* ScMn2Pd9 [P4/mmm]: r²SCAN energy of formation -0.53 eV per atom
* Ni4AlSi3 [R3]: r²SCAN root-mean-square Fermi velocity 4.33 10⁵ m/s, plasma frequency along a 3.14 eV, plasma frequency along b 3.14 eV, plasma frequency along c 3.08 eV
* W4Mo3Te6S8 [R3]: Boltzmann equation in r²SCAN+rVV10 share of the lattice thermal conductivity that is tunnelling between modes at 300 K by the Boltzmann equation in r2SCAN 0.47 %, ratio of the best direction's lattice thermal conductivity to the worst's at 300 K by the Boltzmann equation in r2SCAN 10.01, lattice thermal conductivity in its worst direction at 300 K by the Boltzmann equation in r2SCAN 2.36 W/(m K), mean width of the phonons, as a share of their frequency, at 300 K by the Boltzmann equation in r2SCAN 0.29 %, mean lattice thermal conductivity in r2SCAN with dispersion forces at 300 K 16.5 W/(m K)
* Pb2OF2 [P4_2/nmc]: a calculation of effective masses (r²SCAN on HSE06's structure, without spin-orbit coupling) density-of-states mass of the electrons 0.58 mₑ, density-of-states mass of the holes 9.93 mₑ, mean hole mass 5.90 mₑ, electrons' least distance to the next band, among the states near their edge 0.60 eV, electron mass in the lightest direction 0.54 mₑ, electron mass in the heaviest direction 0.72 mₑ
* Sc3Al5O12 [Ia-3d]: r²SCAN volume 9.9 Å³ per atom
* Ba2U3O11 [Cm]: r²SCAN+U shear modulus 34 GPa, Young's modulus 88 GPa
* chalcopyrite cadmium tin phosphide [I-42d]: DD-r²SCANH with spin-orbit coupling excess of the least direct gap over the band gap by DD-r2SCANH 0.00 eV
* NiIn2O4 [P4122]: r²SCANh net moment 0.00 μB per atom